According to r2SCAN, an O atom (bonded to 3 In and 1 Zn; 2.73 Å from the defect) at an O vacancy (charge 0; the missing O was bonded to 3 In and 1 Ga; nearest metals Ga at 1.4 Å, In at 1.8 Å, In at 2.3 Å, In at 2.9 Å and Ga at 3.7 Å) in amorphous mixed oxide of indium, gallium and zinc in the atomic proportions 3:2:1 (remark: not checked against measurements; a learned potential made the glass; the structure isn't a minimum in HSE06; with the core hole its sign may differ) has an initial-state O 1s binding-energy shift (relative to its element's mean in the defect-free film) of 0.08 eV and an initial-state O 1s binding-energy shift (relative to the same atom without the defect) of 0.13 eV.

According to r2SCAN, an O atom (bonded to 4 Zn; 3.29 Å from the defect) at interstitial H (charge +1; as a hydroxyl; nearest metals Zn at 2.3 Å, Zn at 2.4 Å, Zn at 2.4 Å, Zn at 2.6 Å and Zn at 2.6 Å) in a-In-Zn-O (cation ratio In:Zn = 1:3) (remark: not checked against measurements; a learned potential made the glass; without the cell's charged background, about 0.2 eV higher per unit of positive charge; with the core hole its sign may differ) has an initial-state O 1s binding-energy shift (relative to its element's mean in the defect-free film) of 0.31 eV and an initial-state O 1s binding-energy shift (relative to the same atom without the defect) of 0.04 eV.

At the r2SCAN level, an O atom (bonded to 1 In and 3 Zn; 3.13 Å from the defect) at an O vacancy holding two H (charge +2; as one H on metal and a hydroxyl; the missing O was bonded to 1 In, 1 Ga and 2 Zn; nearest metals Zn at 1.8 Å, Zn at 2.0 Å, Ga at 2.2 Å, In at 2.9 Å and Zn at 3.3 Å) in amorphous In-Ga-Zn oxide (In:Ga:Zn = 2:1:2) (remark: not checked against measurements; a learned potential made the glass; without the cell's charged background, about 0.2 eV higher per unit of positive charge; with the core hole its sign may differ) shows an initial-state O 1s binding-energy shift (relative to its element's mean in the defect-free film) of 0.30 eV and an initial-state O 1s binding-energy shift (relative to the same atom without the defect) of 0.14 eV.

According to r2SCAN, an O atom (bonded to 3 Ga; 2.73 Å from the defect) at an O vacancy holding one H (charge +1; as H on metal; the missing O was bonded to 3 Ga; nearest metals Ga at 1.8 Å, Ga at 2.0 Å, Ga at 2.0 Å, Zn at 3.2 Å and Ga at 3.4 Å) in a-Ga-Zn-O (cation ratio Ga:Zn = 5:1) (remark: not checked against measurements; a learned potential made the glass; includes a lasting rearrangement of the glass; without the cell's charged background, about 0.2 eV higher per unit of positive charge; with the core hole its sign may differ) has an initial-state O 1s binding-energy shift (relative to its element's mean in the defect-free film) of 0.43 eV and an initial-state O 1s binding-energy shift (relative to the same atom without the defect) of 0.42 eV.

According to r2SCAN, an O atom (bonded to 2 In and 1 Ga; 2.62 Å from the defect) at an O vacancy holding two H (charge +2; as one H on metal and a hydroxyl; the missing O was bonded to 3 In and 1 Zn; nearest metals Zn at 1.9 Å, In at 2.0 Å, In at 2.3 Å, In at 2.9 Å and Zn at 3.7 Å) in amorphous mixed oxide of indium, gallium and zinc in the atomic proportions 1:1:2 (remark: not checked against measurements; a learned potential made the glass; without the cell's charged background, about 0.2 eV higher per unit of positive charge; with the core hole its sign may differ) has an initial-state O 1s binding-energy shift (relative to its element's mean in the defect-free film) of 0.43 eV and an initial-state O 1s binding-energy shift (relative to the same atom without the defect) of 0.14 eV.

At the r2SCAN level, an O atom (bonded to 3 In and 1 Zn; 2.83 Å from the defect) at an O vacancy holding one H (charge +1; as H on metal; the missing O was bonded to 2 In and 2 Zn; nearest metals Zn at 2.0 Å, Zn at 2.0 Å, In at 2.1 Å, Zn at 3.2 Å and Ga at 3.3 Å) in a-InGaZnO4 (cooling rate 270 K/ps) (remark: not checked against measurements; a learned potential made the glass; includes a lasting rearrangement of the glass; without the cell's charged background, about 0.2 eV higher per unit of positive charge; with the core hole its sign may differ) shows an initial-state O 1s binding-energy shift (relative to its element's mean in the defect-free film) of -0.13 eV and an initial-state O 1s binding-energy shift (relative to the same atom without the defect) of -0.07 eV.

According to r2SCAN, an O atom (bonded to 2 Ga and 1 Zn; 3.13 Å from the defect) at an O vacancy holding one H (charge -1; as H on metal; the missing O was bonded to 2 In and 1 Ga; nearest metals Ga at 1.8 Å, In at 1.8 Å, In at 2.0 Å, Ga at 3.2 Å and Ga at 3.2 Å) in amorphous mixed oxide of indium, gallium and zinc in the atomic proportions 1:3:2 (remark: not checked against measurements; a learned potential made the glass; it may ionize in a larger cell; metals trap two of the electrons, and in HSE06 such forms are almost never as stable as charge +1; without the cell's charged background, about 0.2 eV higher per unit of positive charge; with the core hole its sign may differ) has an initial-state O 1s binding-energy shift (relative to its element's mean in the defect-free film) of 0.33 eV and an initial-state O 1s binding-energy shift (relative to the same atom without the defect) of -0.02 eV.

According to r2SCAN, an O atom (bonded to 4 In; 2.85 Å from the defect) at interstitial H (charge -1; as a hydroxyl; nearest metals In at 2.6 Å, In at 2.7 Å, In at 2.8 Å, In at 2.9 Å and In at 3.0 Å) in amorphous-phase In2O3 (remark: not checked against measurements; a learned potential made the glass; metals trap two of the electrons, and in HSE06 such forms are almost never as stable as charge +1; includes a lasting rearrangement of the glass; without the cell's charged background, about 0.2 eV higher per unit of positive charge; with the core hole its sign may differ) has an initial-state O 1s binding-energy shift (relative to its element's mean in the defect-free film) of -0.31 eV and an initial-state O 1s binding-energy shift (relative to the same atom without the defect) of -0.52 eV.

According to r2SCAN, an O atom (bonded to 3 Ga; 2.59 Å from the defect) at an O vacancy (charge +2; the missing O was bonded to 3 Ga; nearest metals Ga at 2.2 Å, Ga at 2.2 Å, Ga at 2.8 Å, Ga at 3.3 Å and Zn at 3.4 Å) in a-Ga-Zn-O (cation ratio Ga:Zn = 2:1) (remark: not checked against measurements; a learned potential made the glass; includes a lasting rearrangement of the glass; without the cell's charged background, about 0.2 eV higher per unit of positive charge; with the core hole its sign may differ) has an initial-state O 1s binding-energy shift (relative to its element's mean in the defect-free film) of 0.55 eV and an initial-state O 1s binding-energy shift (relative to the same atom without the defect) of 0.57 eV.

According to r2SCAN, an O atom (bonded to 2 In and 2 Zn; 3.15 Å from the defect) at an O vacancy (charge +2; the missing O was bonded to 3 In and 1 Zn; nearest metals In at 2.4 Å, In at 2.4 Å, In at 2.5 Å, Zn at 2.5 Å and Zn at 3.2 Å) in amorphous mixed oxide of indium, gallium and zinc in the atomic proportions 4:1:1 (remark: not checked against measurements; a learned potential made the glass; without the cell's charged background, about 0.2 eV higher per unit of positive charge; with the core hole its sign may differ) has an initial-state O 1s binding-energy shift (relative to its element's mean in the defect-free film) of -0.20 eV and an initial-state O 1s binding-energy shift (relative to the same atom without the defect) of 0.24 eV.

According to r2SCAN, an O atom (bonded to 2 In, 1 Ga and 1 Zn; 2.87 Å from the defect) at an O vacancy holding one H (charge +1; as H on metal; the missing O was bonded to 1 In, 1 Ga and 1 Zn; nearest metals Zn at 1.8 Å, Ga at 2.0 Å, In at 2.7 Å, Zn at 3.3 Å and Zn at 3.4 Å) in amorphous mixed oxide of indium, gallium and zinc in the atomic proportions 5:1:6 (remark: not checked against measurements; a learned potential made the glass; without the cell's charged background, about 0.2 eV higher per unit of positive charge; with the core hole its sign may differ) has an initial-state O 1s binding-energy shift (relative to its element's mean in the defect-free film) of 0.06 eV and an initial-state O 1s binding-energy shift (relative to the same atom without the defect) of -0.07 eV.

According to r2SCAN, an O atom (bonded to 2 In and 1 Ga; 3.20 Å from the defect) at interstitial H (charge -1; as a hydroxyl; nearest metals In at 2.7 Å, In at 2.8 Å, In at 2.9 Å, Ga at 2.9 Å and Zn at 3.1 Å) in amorphous mixed oxide of indium, gallium and zinc in the atomic proportions 3:1:1 (remark: not checked against measurements; a learned potential made the glass; it may ionize in a larger cell; metals trap two of the electrons, and in HSE06 such forms are almost never as stable as charge +1; includes a lasting rearrangement of the glass; without the cell's charged background, about 0.2 eV higher per unit of positive charge; with the core hole its sign may differ) has an initial-state O 1s binding-energy shift (relative to its element's mean in the defect-free film) of 0.34 eV and an initial-state O 1s binding-energy shift (relative to the same atom without the defect) of 0.08 eV.